Calculated properties

Q: What does RPBE//rev-vdW-DF2 give for the reaction Ru(C6H6)(tmm)* → Ru(CH2C(CH)CH2)(C6H6)* + H* on Ru(0001) (tmm: trimethylenemethane)?
A: The energy of the activated complex relative to the reactant in the gas phase is 0.59 eV.

Q: What does optB88-vdW//rev-vdW-DF2 give for the bond-breaking step Si<sub>2</sub>H<sub>6</sub>* → SiH<sub>3</sub>SiH<sub>2</sub>* + H* on bromine-precovered molybdenum (110), 3.6 Br nm⁻² (1.12 nm² cell) (remark: the same calculation in rev-vdW-DF2 missed its lab check on clean surfaces' barriers; a reactant or product has no intact minimum; further bonds break past the saddle)?
A: The energy of the activated complex relative to the reactant in the gas phase is -3.43 eV.